Computed values

| Formula | System | Method | Remark | Result |
|---|---|---|---|---|
| amorphous HfO2 with a surface F density of 6.7 nm⁻² | tricarbonyl(trimethylenemethane)ruthenium adsorbed on a full inhibitor layer of butanethiol (bound by BuSH + F* → C4H9S* + HF; 4.2 per nm²), less one molecule per cell,, 1.19 nm² periodic slab model | transition-state theory on optB88-vdW//r2SCAN+rVV10 | not checked against measurements; one patch of a glass that a learned potential made; the slab has a lower form; with estimated vibrations | Arrhenius activation energy of molecular desorption (250 °C) 0.83 eV; log10 of the rate constant of molecular desorption in s⁻¹ (150 °C) 7.6; log10 of the rate constant of molecular desorption in s⁻¹ (250 °C) 9.5; log10 of the rate constant of molecular desorption in s⁻¹ (350 °C) 10.8 |
| β-Si3N4(0001) with 6.0 OH and 6.0 NH per nm², carrying the product of O-H* + Ru(PhEt)(Et-chd) → O-Ru(PhEt)(Et-chd·H)* | reaction Ru(PhEt)(Et-chd·H)* + H2 → RuH(PhEt)* + Et-chd·H2, 1.50 nm² cell | rev-vdW-DF2//r2SCAN+rVV10 | not checked against measurements; the slab has a lower form | reaction energy (from the separated reactants to the adsorbed products) 0.77 eV; reaction energy (from the separated reactants to the separated products) 0.65 eV; desorption energy of the gaseous product -0.12 eV |
| a-SiO2 (4.1 OH/nm²) | reaction O-H* + Y(MeCp)3 → O-Y(MeCp)2* + MeCpH (Y(MeCp)3 = tris(methylcyclopentadienyl)yttrium) at a full inhibitor layer of (dimethylamino)trimethylsilane (bound by SiMe3(NMe2) + H* → SiC3H9* + C2H7N; 2.8 per nm²), less one molecule per cell,, 1.45 nm² periodic slab model | ωB97M-V//r2SCAN+rVV10 | not checked against measurements; one patch of a glass that a learned potential made; the slab has a lower form | transition-state energy (relative to the separated reactants) -0.15 eV; activation barrier (from the adsorbed state) 0.93 eV; shift of the transition-state energy by the inhibitor (inhibited less uninhibited surface, each at its best site) 0.58 eV; reaction energy (from the separated reactants to the adsorbed products) -0.96 eV; reaction energy (from the separated reactants to the separated products) -0.72 eV |
| bare TiN(100) | bis(acetylacetonato)dicarbonylruthenium adsorbed on a full inhibitor layer of butanethiol (bound by BuSH → C4H9S* + ½ H2; 5.6 per nm²), 1.78 nm² cell | r2SCAN+rVV10 | not checked against measurements; the reference layer relaxed to a lower form | molecular adsorption energy (negative if bound) -0.47 eV |
| pristine Co(0001) | reaction CoCp(CO)2 → Co(CO)2* + C5H5* (CoCp(CO)2 = dicarbonyl(cyclopentadienyl)cobalt) at a full inhibitor layer of acetylacetone (enol) (bound by Hacac → C5H7O2* + ½ H2; 2.7 per nm²), 1.47 nm² periodic slab model | optB88-vdW//r2SCAN+rVV10 | not checked against measurements; the inhibitors move aside, over an unknown barrier | reaction energy (from the separated reactants to the adsorbed products) 0.24 eV |
| pristine W(110) | reaction [C3H5O]* + Hf(NMe2)4 → NMe2* + [C3H5O]Hf(NMe2)3* (Hf(NMe2)4 = tetrakis(dimethylamido)hafnium) at a full inhibitor layer of acetone (bound by acetone → C3H5O* + ½ H2; 4.7 per nm²), less one molecule per cell,, 1.48 nm² periodic slab model | optB88-vdW//r2SCAN+rVV10 | not checked against measurements | reaction energy (from the separated reactants to the adsorbed products) -0.27 eV |
| amorphous MoO3 with 4.1 OH per nm² (a model of molybdenum's native oxide), carrying the product of O-H* + Ru(EtCp)(dmpd) → O-Ru(EtCp)* + Hdmpd | reaction Ru(EtCp)* + H2 → RuH(EtCp)* + H* (with that H on an atom that held the fragment), in-plane cell area 1.46 nm², pressure of the gas 10 Pa | transition-state theory on HSE06-D3(BJ)//r2SCAN+rVV10 | not checked against measurements; from a constrained structure, not a true saddle; one patch of a glass that a learned potential made; the precursor's own reaction is doubtful; with estimated vibrations | Arrhenius activation energy of the reaction from the adsorbed state (250 °C) 0.75 eV; log10 of the rate constant of the reaction from the adsorbed state in s⁻¹ (250 °C) 3.6; log10 of the reverse rate constant in s⁻¹ (250 °C) 1.8; log10 of the forward rate per site in s⁻¹, ignoring the reverse reaction (250 °C) -3.3 |
| bare Ru(0001) | reaction Ru(acac)3 → C15H20O6Ru* + H* (by C-H scission; Ru(acac)3 = tris(acetylacetonato)ruthenium) at a full inhibitor layer of acetic acid (bound by AcOH → C2H3O2* + ½ H2; 7.6 per nm²), 1.57 nm² cell | r2SCAN+rVV10 | not checked against measurements; a product has no bond to the surface, and might desorb; the inhibitors move aside, over an unknown barrier | reaction energy (from the separated reactants to the adsorbed products) 0.81 eV |
| a-Al2O3 (7.2 OH/nm²) | (cyclopentadienyl)indium adsorbed on a full inhibitor layer of aniline (bound by aniline + OH* → C6H6N* + H2O; 4.5 per nm²), 1.11 nm² periodic slab model | ωB97M-V//r2SCAN+rVV10 | not checked against measurements; one patch of a glass that a learned potential made; the slab has a lower form | molecular adsorption energy (negative if bound) -0.41 eV |
| bare cubic TaN(100), distorted | reaction MoCl5 → MoCl4* + Cl*, 1.54 nm² cell | optB88-vdW//r2SCAN+rVV10 | r2SCAN+rVV10 missed its lab check on barriers; a structure isn't fully relaxed; from a constrained structure, not a true saddle; its electronic state is in doubt; the ideal slab's distortion is peculiar to this cell | transition-state energy (relative to the separated reactants) -6.74 eV |
| bare Cu(111) | H2 adsorbed on a full inhibitor layer of 1,3-dimethylimidazol-2-ylidene (bound by IMe → C5H7N2* + ½ H2; 3.4 per nm²), 1.48 nm² cell | transition-state theory on r2SCAN+rVV10 | this method missed its lab check on layers' densities and losses | log10 of the prefactor of molecular desorption in s⁻¹ (250 °C) 12.3; log10 of the rate constant of molecular desorption in s⁻¹ (150 °C) 12.7; log10 of the rate constant of molecular desorption in s⁻¹ (250 °C) 12.6; log10 of the rate constant of molecular desorption in s⁻¹ (350 °C) 12.6; log10 of the rate constant of molecular desorption in s⁻¹ (450 °C) 12.5 |